DFT results

Calculations on an O vacancy (charge +1; the missing O was bonded to 1 In and 1 Ga; nearest metals Ga at 1.9 Å, In at 1.9 Å, In at 3.2 Å, Zn at 3.5 Å and Zn at 3.9 Å) in reduced-density amorphous InGaZnO₄ (ρ = 4.75 g cm⁻³) with r²SCAN (remark: not checked against measurements; a learned potential made the glass; this form is never the stable one in HSE06) yield a standard deviation of the whole ESR pattern from In, Ga and H hyperfine splittings of 157.4 mT, a standard deviation of the whole ESR pattern from In, Ga and H hyperfine splittings (without the nucleus that adds most) of 40.0 mT and a participation ratio of the spin (as a share of a cell of about 170 atoms) of 0.049. With r²SCAN, we obtain for interstitial H (charge 0; as H on metal; nearest metals Ga at 1.9 Å, In at 2.4 Å, In at 2.5 Å, In at 2.6 Å and Ga at 2.9 Å) in amorphous indium gallium zinc oxide with an atomic ratio of In:Ga:Zn = 3:2:1 (remark: not checked against measurements; a learned potential made the glass; this form is never the stable one in HSE06) a standard deviation of the whole ESR pattern from In, Ga and H hyperfine splittings of 29.0 mT, a standard deviation of the whole ESR pattern from In, Ga and H hyperfine splittings (without the nucleus that adds most) of 22.0 mT and a participation ratio of the spin (as a share of a cell of about 170 atoms) of 0.029. With r²SCAN, we obtain for an O vacancy holding two H (charge +1; as H2; the missing O was bonded to 1 In and 2 Ga; nearest metals Ga at 2.1 Å, In at 2.5 Å, Ga at 2.6 Å, Ga at 2.9 Å and Ga at 3.4 Å) in amorphous indium gallium zinc oxide with an atomic ratio of In:Ga:Zn = 1:4:1 (remark: not checked against measurements; a learned potential made the glass; this form is never the stable one in HSE06) a standard deviation of the whole ESR pattern from In, Ga and H hyperfine splittings of 64.0 mT, a standard deviation of the whole ESR pattern from In, Ga and H hyperfine splittings (without the nucleus that adds most) of 27.6 mT and a participation ratio of the spin (as a share of a cell of about 170 atoms) of 0.043. Calculations on an O vacancy (charge +1; the missing O was bonded to 2 In and 2 Zn; nearest metals Zn at 1.9 Å, In at 2.0 Å, In at 2.1 Å, Zn at 2.3 Å and Zn at 3.1 Å) in amorphous In-Zn oxide (In:Zn = 1:1) with HSE06 on r²SCAN geometries (remark: not checked against measurements; a learned potential made the glass; it may ionize in a larger cell; this form is never the stable one in HSE06) yield a standard deviation of the whole ESR pattern from In, Ga and H hyperfine splittings of 137.1 mT, a standard deviation of the whole ESR pattern from In, Ga and H hyperfine splittings (without the nucleus that adds most) of 50.1 mT and a participation ratio of the spin (as a share of a cell of about 160 atoms) of 0.087. Calculations on interstitial H (charge 0; as H on metal; nearest metals Zn at 1.7 Å, Zn at 1.8 Å, Zn at 1.9 Å, Zn at 2.8 Å and Zn at 3.5 Å) in a-GaZnO (Ga:Zn = 1:2) with LAK on r²SCAN geometries (remark: not checked against measurements; a learned potential made the glass; the structure isn't a minimum in HSE06; this form is never the stable one in HSE06) yield a standard deviation of the whole ESR pattern from In, Ga and H hyperfine splittings of 10.3 mT, a standard deviation of the whole ESR pattern from In, Ga and H hyperfine splittings (without the nucleus that adds most) of 0.5 mT and a participation ratio of the spin (as a share of a cell of about 160 atoms) of 0.049. With HSE06 on r²SCAN geometries, we obtain for an O vacancy (charge +1; the missing O was bonded to 3 Ga; nearest metals Ga at 1.9 Å, Ga at 2.1 Å, Ga at 2.2 Å, Zn at 2.9 Å and Ga at 3.0 Å) in a-GaZnO (Ga:Zn = 5:1) (remark: not checked against measurements; a learned potential made the glass; it may ionize in a larger cell; this form is never the stable one in HSE06) a standard deviation of the whole ESR pattern from In, Ga and H hyperfine splittings of 76.9 mT, a standard deviation of the whole ESR pattern from In, Ga and H hyperfine splittings (without the nucleus that adds most) of 13.5 mT and a participation ratio of the spin (as a share of a cell of about 170 atoms) of 0.048. With HSE06 on r²SCAN geometries, we obtain for an O vacancy (charge +1; the missing O was bonded to 4 Zn; nearest metals Zn at 1.8 Å, Zn at 2.1 Å, Zn at 2.3 Å, Zn at 2.5 Å and Zn at 3.4 Å) in a-GaZnO (Ga:Zn = 1:5) (remark: not checked against measurements; a learned potential made the glass; this form is never the stable one in HSE06) a standard deviation of the whole ESR pattern from In, Ga and H hyperfine splittings of 1.6 mT, a standard deviation of the whole ESR pattern from In, Ga and H hyperfine splittings (without the nucleus that adds most) of 0.5 mT and a participation ratio of the spin (as a share of a cell of about 150 atoms) of 0.067. With HSE06 on r²SCAN geometries, we obtain for an O vacancy holding one H (charge 0; as H on metal; the missing O was bonded to 3 In and 1 Zn; nearest metals Ga at 1.7 Å, In at 1.8 Å, In at 2.3 Å, Zn at 2.9 Å and In at 3.6 Å) in amorphous indium gallium zinc oxide with an atomic ratio of In:Ga:Zn = 2:1:1 (remark: not checked against measurements; a learned potential made the glass; this form is never the stable one in HSE06) a standard deviation of the whole ESR pattern from In, Ga and H hyperfine splittings of 114.0 mT, a standard deviation of the whole ESR pattern from In, Ga and H hyperfine splittings (without the nucleus that adds most) of 63.0 mT and a participation ratio of the spin (as a share of a cell of about 170 atoms) of 0.036. Calculations on interstitial H (charge 0; as H on metal; nearest metals Zn at 1.8 Å, Ga at 2.6 Å, Zn at 2.8 Å, In at 2.8 Å and In at 3.1 Å) in amorphous In-Ga-Zn oxide (In:Ga:Zn = 4:2:3) with r²SCAN (remark: not checked against measurements; a learned potential made the glass; the structure isn't a minimum in HSE06; this form is never the stable one in HSE06) yield a standard deviation of the whole ESR pattern from In, Ga and H hyperfine splittings of 20.0 mT, a standard deviation of the whole ESR pattern from In, Ga and H hyperfine splittings (without the nucleus that adds most) of 9.3 mT and a participation ratio of the spin (as a share of a cell of about 170 atoms) of 0.031. With r²SCAN, we obtain for an O vacancy (charge +1) in a-GaZnO (Ga:Zn = 2:1) (remark: not checked against measurements; a learned potential made the glass; such forms are almost never the stable ones; some sites may ionize in a larger cell) a standard deviation of the whole ESR pattern from In, Ga and H hyperfine splittings (mean over 24 sites) of 80.8 mT, a standard deviation of the whole ESR pattern from In, Ga and H hyperfine splittings (lowest of 24 sites) of 26.0 mT, a standard deviation of the whole ESR pattern from In, Ga and H hyperfine splittings (highest of 24 sites) of 134.1 mT and a scatter (1σ) of the standard deviation of the whole ESR pattern from In, Ga and H hyperfine splittings (over 24 sites) of 28.8 mT. With LAK on r²SCAN geometries, we obtain for interstitial H (charge 0; as H on metal; nearest metals Zn at 1.7 Å, Zn at 1.8 Å, Zn at 2.5 Å, Zn at 2.8 Å and Zn at 2.8 Å) in a-InZnO (In:Zn = 1:3) (remark: not checked against measurements; a learned potential made the glass; the structure isn't a minimum in HSE06; this form is never the stable one in HSE06) a standard deviation of the whole ESR pattern from In, Ga and H hyperfine splittings of 12.5 mT, a standard deviation of the whole ESR pattern from In, Ga and H hyperfine splittings (without the nucleus that adds most) of 4.1 mT and a participation ratio of the spin (as a share of a cell of about 150 atoms) of 0.077. With r²SCAN, we obtain for interstitial H (charge 0; as H on metal; nearest metals Ga at 2.1 Å, Ga at 2.5 Å, In at 2.5 Å, Ga at 2.6 Å and Ga at 3.1 Å) in a-InGaO (In:Ga = 1:2) (remark: not checked against measurements; a learned potential made the glass; this form is never the stable one in HSE06) a standard deviation of the whole ESR pattern from In, Ga and H hyperfine splittings of 25.6 mT, a standard deviation of the whole ESR pattern from In, Ga and H hyperfine splittings (without the nucleus that adds most) of 12.7 mT and a participation ratio of the spin (as a share of a cell of about 180 atoms) of 0.021. Calculations on an O vacancy (charge +1; the missing O was bonded to 2 Ga and 1 Zn; nearest metals Zn at 1.9 Å, Ga at 2.1 Å, Ga at 2.3 Å, Ga at 3.2 Å and Zn at 3.2 Å) in a-GaZnO (Ga:Zn = 1:1) with LAK on r²SCAN geometries (remark: not checked against measurements; a learned potential made the glass; it may ionize in a larger cell; this form is never the stable one in HSE06) yield a standard deviation of the whole ESR pattern from In, Ga and H hyperfine splittings of 5.7 mT, a standard deviation of the whole ESR pattern from In, Ga and H hyperfine splittings (without the nucleus that adds most) of 5.1 mT and a participation ratio of the spin (as a share of a cell of about 160 atoms) of 0.056. With r²SCAN, we obtain for an O vacancy (charge +1; the missing O was bonded to 1 In and 2 Zn; nearest metals Zn at 2.0 Å, Zn at 2.3 Å, In at 2.3 Å, Ga at 3.3 Å and Ga at 3.5 Å) in amorphous indium gallium zinc oxide with an atomic ratio of In:Ga:Zn = 1:1:2 (remark: not checked against measurements; a learned potential made the glass; it may ionize in a larger cell; this form is never the stable one in HSE06) a standard deviation of the whole ESR pattern from In, Ga and H hyperfine splittings of 236.6 mT, a standard deviation of the whole ESR pattern from In, Ga and H hyperfine splittings (without the nucleus that adds most) of 36.4 mT and a participation ratio of the spin (as a share of a cell of about 160 atoms) of 0.104. Calculations on an O vacancy holding one H (charge 0; as H on metal; the missing O was bonded to 2 In and 2 Zn; nearest metals Zn at 1.9 Å, In at 2.0 Å, Zn at 2.0 Å, In at 2.5 Å and In at 3.5 Å) in amorphous indium gallium zinc oxide with an atomic ratio of In:Ga:Zn = 2:1:3 with r²SCAN (remark: not checked against measurements; a learned potential made the glass; it may ionize in a larger cell; this form is never the stable one in HSE06) yield a standard deviation of the whole ESR pattern from In, Ga and H hyperfine splittings of 519.3 mT, a standard deviation of the whole ESR pattern from In, Ga and H hyperfine splittings (without the nucleus that adds most) of 21.4 mT and a participation ratio of the spin (as a share of a cell of about 160 atoms) of 0.040. With r²SCAN, we obtain for an O vacancy (charge +1; the missing O was bonded to 1 In, 1 Ga and 1 Zn; nearest metals Ga at 1.9 Å, Zn at 2.3 Å, In at 2.5 Å, Ga at 3.2 Å and Zn at 3.2 Å) in amorphous indium gallium zinc oxide with an atomic ratio of In:Ga:Zn = 1:2:1 (remark: not checked against measurements; a learned potential made the glass; this form is never the stable one in HSE06) a standard deviation of the whole ESR pattern from In, Ga and H hyperfine splittings of 87.5 mT, a standard deviation of the whole ESR pattern from In, Ga and H hyperfine splittings (without the nucleus that adds most) of 29.2 mT and a participation ratio of the spin (as a share of a cell of about 170 atoms) of 0.037. With HSE06 on r²SCAN geometries, we obtain for an O vacancy (charge +1) in a-InGaO (In:Ga = 1:1) (remark: not checked against measurements; a learned potential made the glass; such forms are almost never the stable ones; some sites may ionize in a larger cell; some sites aren't minima in HSE06) a standard deviation of the whole ESR pattern from In, Ga and H hyperfine splittings (mean over 26 sites) of 235.9 mT, a standard deviation of the whole ESR pattern from In, Ga and H hyperfine splittings (lowest of 26 sites) of 48.1 mT, a standard deviation of the whole ESR pattern from In, Ga and H hyperfine splittings (highest of 26 sites) of 819.3 mT and a scatter (1σ) of the standard deviation of the whole ESR pattern from In, Ga and H hyperfine splittings (over 26 sites) of 208.5 mT. Calculations on interstitial H (charge 0; as unbonded H; nearest metals Ga at 2.2 Å, Ga at 2.9 Å, Ga at 3.0 Å, Ga at 3.1 Å and Ga at 3.1 Å) in amorphous In-Ga oxide (In:Ga = 1:5) with LAK on r²SCAN geometries (remark: not checked against measurements; a learned potential made the glass; this form is never the stable one in HSE06) yield a standard deviation of the whole ESR pattern from In, Ga and H hyperfine splittings of 22.6 mT, a standard deviation of the whole ESR pattern from In, Ga and H hyperfine splittings (without the nucleus that adds most) of 5.0 mT and a participation ratio of the spin (as a share of a cell of about 180 atoms) of 0.016. Calculations on an O vacancy (charge +1; the missing O was bonded to 2 In and 2 Zn; nearest metals In at 2.0 Å, Zn at 2.1 Å, In at 2.2 Å, Zn at 2.9 Å and Zn at 3.5 Å) in a-InZnO (In:Zn = 1:2) with LAK on r²SCAN geometries (remark: not checked against measurements; a learned potential made the glass; it may ionize in a larger cell; this form is never the stable one in HSE06) yield a standard deviation of the whole ESR pattern from In, Ga and H hyperfine splittings of 152.1 mT, a standard deviation of the whole ESR pattern from In, Ga and H hyperfine splittings (without the nucleus that adds most) of 90.2 mT and a participation ratio of the spin (as a share of a cell of about 160 atoms) of 0.113. Calculations on an O vacancy (charge +1; the missing O was bonded to 2 Ga and 1 Zn; nearest metals Ga at 1.7 Å, Ga at 1.7 Å, Zn at 2.0 Å, Zn at 3.1 Å and Zn at 3.5 Å) in amorphous In-Ga-Zn oxide (In:Ga:Zn = 1:3:6) with r²SCAN (remark: not checked against measurements; a learned potential made the glass; this form is never the stable one in HSE06) yield a standard deviation of the whole ESR pattern from In, Ga and H hyperfine splittings of 106.4 mT, a standard deviation of the whole ESR pattern from In, Ga and H hyperfine splittings (without the nucleus that adds most) of 15.9 mT and a participation ratio of the spin (as a share of a cell of about 150 atoms) of 0.033. With r²SCAN, we obtain for an O vacancy (charge +1; the missing O was bonded to 3 In; nearest metals In at 2.0 Å, In at 2.0 Å, In at 2.3 Å, Zn at 3.4 Å and Zn at 3.5 Å) in a-InZnO (In:Zn = 5:1) (remark: not checked against measurements; a learned potential made the glass; it may ionize in a larger cell; this form is never the stable one in HSE06) a standard deviation of the whole ESR pattern from In, Ga and H hyperfine splittings of 285.0 mT, a standard deviation of the whole ESR pattern from In, Ga and H hyperfine splittings (without the nucleus that adds most) of 58.3 mT and a participation ratio of the spin (as a share of a cell of about 170 atoms) of 0.075. With r²SCAN, we obtain for an O vacancy (charge +1; the missing O was bonded to 2 Ga and 1 Zn; nearest metals Ga at 1.6 Å, Zn at 2.2 Å, Ga at 2.7 Å, Zn at 2.9 Å and Ga at 3.4 Å) in amorphous In-Ga-Zn oxide (In:Ga:Zn = 2:1:2) (remark: not checked against measurements; a learned potential made the glass; this form is never the stable one in HSE06) a standard deviation of the whole ESR pattern from In, Ga and H hyperfine splittings of 93.0 mT, a standard deviation of the whole ESR pattern from In, Ga and H hyperfine splittings (without the nucleus that adds most) of 7.1 mT and a participation ratio of the spin (as a share of a cell of about 160 atoms) of 0.037. Calculations on an O vacancy (charge +1; the missing O was bonded to 3 In and 1 Zn; nearest metals In at 1.9 Å, In at 2.1 Å, In at 2.7 Å, Zn at 2.7 Å and In at 3.6 Å) in amorphous indium gallium zinc oxide with an atomic ratio of In:Ga:Zn = 5:1:3 with r²SCAN (remark: not checked against measurements; a learned potential made the glass; it may ionize in a larger cell; this form is never the stable one in HSE06) yield a standard deviation of the whole ESR pattern from In, Ga and H hyperfine splittings of 252.1 mT, a standard deviation of the whole ESR pattern from In, Ga and H hyperfine splittings (without the nucleus that adds most) of 51.5 mT and a participation ratio of the spin (as a share of a cell of about 170 atoms) of 0.056. With LAK on r²SCAN geometries, we obtain for an O vacancy (charge +1; the missing O was bonded to 3 In; nearest metals In at 2.0 Å, In at 2.1 Å, In at 2.5 Å, In at 3.4 Å and In at 3.7 Å) in amorphous In2O3 (remark: not checked against measurements; a learned potential made the glass; this form is never the stable one in HSE06) a standard deviation of the whole ESR pattern from In, Ga and H hyperfine splittings of 221.8 mT, a standard deviation of the whole ESR pattern from In, Ga and H hyperfine splittings (without the nucleus that adds most) of 107.5 mT and a participation ratio of the spin (as a share of a cell of about 180 atoms) of 0.054. Calculations on an O vacancy holding one H (charge 0; as H on metal; the missing O was bonded to 3 In and 1 Zn; nearest metals Zn at 1.6 Å, In at 2.1 Å, In at 2.2 Å, In at 3.6 Å and In at 3.6 Å) in amorphous indium gallium zinc oxide with an atomic ratio of In:Ga:Zn = 4:1:1 with LAK on r²SCAN geometries (remark: not checked against measurements; a learned potential made the glass; this form is never the stable one in HSE06) yield a standard deviation of the whole ESR pattern from In, Ga and H hyperfine splittings of 502.7 mT, a standard deviation of the whole ESR pattern from In, Ga and H hyperfine splittings (without the nucleus that adds most) of 41.9 mT and a participation ratio of the spin (as a share of a cell of about 170 atoms) of 0.036.